First-principles data

Crystal & System & Functional & Remark & Result \\
\hline
dissociation of adsorbed H2 into 2 adsorbed H atoms on Mo(110) & - & rev-vdW-DF2 & this method missed its lab check; it probably has a faster way to split & activation barrier from the adsorbed reactant 0.07 eV; energy of the transition state relative to the gas-phase reactant -0.33 eV \\
scission of HCN* into CH* and N* on γ-TiAl(110) terminated by Al & - & rev-vdW-DF2 & this method missed its lab check & activation barrier from the adsorbed reactant 0.60 eV; energy of the transition state relative to the gas-phase reactant -1.94 eV \\
reaction Ru(Me-amd)* → Ru(CH3NC(CH3)NCH2)* + H* on Ru/Si-terminated CsCl-type RuSi(110) & Me-amd: N,N'-dimethylacetamidinate & optB88-vdW//rev-vdW-DF2 & the same calculation in rev-vdW-DF2 missed its lab check & activation barrier from the adsorbed reactant 0.97 eV \\
W(C2H4)F5* dissociation into WF5* and C2H4* on W(110) & - & RPBE//rev-vdW-DF2 & a bond is so stretched that an adsorbate may be little more than its pieces; the saddle is mainly another motion than the bond's breaking & activation barrier from the adsorbed reactant 0.10 eV \\
CH3C(O)NCH2* dissociation to CH3C(O)NCH* + H* at the (111) surface of nickel & - & rev-vdW-DF2 & this method missed its lab check & activation barrier from the adsorbed reactant 0.68 eV; energy of the transition state relative to the gas-phase reactant -1.50 eV \\
the reaction Ir(acac)(CO)2* → Ir(acac)(CO)* + CO* on Si-terminated IrSi(011) (axes b < a < c) precovered with 6.4 Cl per nm² & 1.57 nm² cell, acac: acetylacetonate & r2SCAN+rVV10//rev-vdW-DF2 & the same calculation in rev-vdW-DF2 missed its lab check on clean surfaces' barriers; the surface itself rearranges; the layer rearranges into a higher form than its reference, and a lower one may exist & activation barrier from the adsorbed reactant 0.37 eV; energy of the transition state relative to the gas-phase reactant -1.28 eV; energy of the transition state less that on the clean surface, both relative to the gas 1.44 eV \\
the reaction cyclo[C(CH3)CH2CH2CHCH]* → MeCpH* + H* on Ir(211) & MeCpH: 1-methylcyclopentadiene & optB88-vdW//rev-vdW-DF2 & the same calculation in rev-vdW-DF2 missed its lab check & activation barrier from the adsorbed reactant 0.22 eV \\
Ti–ligand bond breaking in Ti(N(CH3)2)Cl2* to produce TiCl2* + N(CH3)2* on the N/Ti-terminated TiN(100) slab & - & r2SCAN+rVV10//rev-vdW-DF2 & the same calculation in rev-vdW-DF2 missed its lab check & activation barrier from the adsorbed reactant 1.63 eV \\
surface reaction SiHN(CH3)2* → SiN(CH3)2* + H* on the Ni-terminated δ-Ni2Si(100) surface (axes b < a < c) & - & optB88-vdW//rev-vdW-DF2 & the same calculation in rev-vdW-DF2 missed its lab check & activation barrier from the adsorbed reactant 0.30 eV \\
conversion of the ring species cyclo[C(CH2)CCHCHCH]* to cyclo[C(CH)CCHCHCH]* with release of H* onto Pt(111) & - & r2SCAN+rVV10//rev-vdW-DF2 & the same calculation in rev-vdW-DF2 missed its lab check & activation barrier from the adsorbed reactant 1.00 eV \\
the reaction CCCCC* → CCCC* + C* on Al/Rh-terminated RhAl(110) & - & rev-vdW-DF2 & this method missed its lab check & activation barrier from the adsorbed reactant 2.14 eV \\
SiH2F2* → SiH2F* + F* on the Si-terminated tetragonal WSi2(112) surface & - & optB88-vdW//rev-vdW-DF2 & the same calculation in rev-vdW-DF2 missed its lab check & activation barrier from the adsorbed reactant 0.62 eV; energy of the transition state relative to the gas-phase reactant 0.32 eV \\
reaction Me-amd* → CH3NC(CH2)NCH3* + H* on Ru(10-11) & Me-amd: N,N'-dimethylacetamidinate & optB88-vdW//rev-vdW-DF2 & the same calculation in rev-vdW-DF2 missed its lab check & activation barrier from the adsorbed reactant 0.76 eV \\
the reaction CH3NH2* → CH2NH2* + H* on Al-terminated Al3Ti(110) & - & RPBE//rev-vdW-DF2 & - & activation barrier from the adsorbed reactant 1.81 eV; energy of the transition state relative to the gas-phase reactant 1.24 eV \\
elementary step cyclo[CH2CH2CH2CH2CH]* → cyclo[CH2CH2CH2CHCH]* + H* on the Al/Ni-terminated NiAl(110) surface & - & RPBE//rev-vdW-DF2 & - & activation barrier from the adsorbed reactant 0.62 eV \\
the reaction CO2* → CO* + O* on Rh(111) precovered with 6.0 CO per nm² & 1.01 nm² cell & rev-vdW-DF2 & this method missed its lab check on clean surfaces' barriers & activation barrier from the adsorbed reactant 0.87 eV; reverse activation barrier from the separately adsorbed products 1.16 eV; energy of the transition state relative to the gas-phase reactant 0.56 eV; energy of the transition state less that on the clean surface, both relative to the gas 0.24 eV \\
reaction Rh(CH3C(O)CHC(CH2)O)* → Rh* + CH3C(O)CHC(CH2)O* on Si-terminated MnP-type RhSi(011) (axes b < a < c) & - & optB88-vdW//rev-vdW-DF2 & the same calculation in rev-vdW-DF2 missed its lab check & activation barrier from the adsorbed reactant 1.02 eV \\
Mo(PF3)4* → Mo(PF3)3* + PF3* on Si-terminated tetragonal MoSi2(112) & - & r2SCAN+rVV10//rev-vdW-DF2 & the same calculation in rev-vdW-DF2 missed its lab check; the surface itself rearranges & activation barrier from the adsorbed reactant 0.46 eV \\
Ta(C2H5)Cl4* → Ta(C2H4)Cl4* + H* on the Al-terminated Al3Ta(110) surface & - & optB88-vdW//rev-vdW-DF2 & the same calculation in rev-vdW-DF2 missed its lab check; the barrier may be too low, as DFT didn't follow the whole path & activation barrier from the adsorbed reactant 0.63 eV \\
the reaction SiH2* → SiH* + H* on Si-terminated PtSi(011) (axes b < a < c) & - & RPBE//rev-vdW-DF2 & - & activation barrier from the adsorbed reactant 0.62 eV \\
decomposition of adsorbed Ir(CH2CHCH2)(CO) to adsorbed Ir(CH2CHCH2) and adsorbed CO on Al/Ir-terminated IrAl(110) & - & optB88-vdW//rev-vdW-DF2 & the same calculation in rev-vdW-DF2 missed its lab check & activation barrier from the adsorbed reactant 0.57 eV \\
reaction Cu(P(CH3)3)* → Cu* + P(CH3)3* on Al-terminated θ-CuAl2(001) precovered with 10.9 Al per nm² & 1.46 nm² cell & optB88-vdW//rev-vdW-DF2 & the same calculation in rev-vdW-DF2 missed its lab check on clean surfaces' barriers & activation barrier from the adsorbed reactant 0.70 eV; reverse activation barrier from the separately adsorbed products 0.58 eV; energy of the transition state less that on the clean surface, both relative to the gas -0.45 eV \\
reaction Al(CH3CH(CH2)CH3)2(acac)* → Al(CH3CH(CH2)CH3)(acac)* + CH3CH(CH2)CH3* on Al-terminated RuAl(100) & acac: acetylacetonate & rev-vdW-DF2 & this method missed its lab check & activation barrier from the adsorbed reactant 0.80 eV; energy of the transition state relative to the gas-phase reactant -2.12 eV \\
Ta(CH3)(NH3)Cl2* → Ta(NH3)Cl2* + CH3* on TaN(10-11) (ε phase, N-term.) & - & RPBE//rev-vdW-DF2 & - & activation barrier from the adsorbed reactant 0.39 eV \\